DFT results

Within LDA, mu-phase Ta7Ni6 is found to have a D(E) averaged from about 0.4 eV below to about 0.4 eV above E_F of 0.956 states/eV per atom.
WPtNi4Si6 (P4mm) was studied in optB86b-vdW, where its D(E) averaged from about 0.4 eV below to about 0.4 eV above E_F equals 0.330 states/eV per atom.
Au4In3Sn3Sb2 (R3m) (+1% biaxial strain in the (0001) plane, other dimensions held) was studied in r2SCAN, where its D(E) averaged from about 0.4 eV below to about 0.4 eV above E_F equals 0.417 states/eV per atom, its strain energy E_s equals 2.318 meV/atom and its direction-averaged in-plane stress σ_ip (positive for tension) equals 1.430 GPa.
Within r2SCAN, Ti4Ru2NiAl9 (P4mm, no. 99) is found to have a D(E) averaged from about 0.4 eV below to about 0.4 eV above E_F of 0.642 states/eV per atom.
Sn2Ta2SSe7 (P3m1) (+1.6% biaxial strain in the (0001) plane, other dimensions held) was studied in rev-vdW-DF2, where its D(E) averaged from about 0.4 eV below to about 0.4 eV above E_F equals 0.380 states/eV per atom, its strain energy E_s equals 5.482 meV/atom and its direction-averaged in-plane stress σ_ip (positive for tension) equals 2.258 GPa.
WNbSSe3 (C2/m, no. 12) was studied in r²SCAN+D3(BJ), where its D(E) averaged from about 0.4 eV below to about 0.4 eV above E_F equals 0.528 states/eV per atom.
Within SG4, Pt3O4 (Pm-3n, no. 223) is found to have a D(E) averaged from about 0.4 eV below to about 0.4 eV above E_F of 0.660 states/eV per atom.
Within r²SCAN+rVV10, SnAu2H8 (P-1, no. 2) (+1.6% uniaxial deformation along [100]) (remark: doubtful: the average over energy may be far from the value at the Fermi level itself, and can even change the other way) is found to have a D(E) averaged from about 0.4 eV below to about 0.4 eV above E_F of 0.035 states/eV per atom.